crystal	symmetry	functional	ΔE_f [eV atom⁻¹]
Sr3ZnGe3Si2	P-62m	GGA-PBEsol	-0.33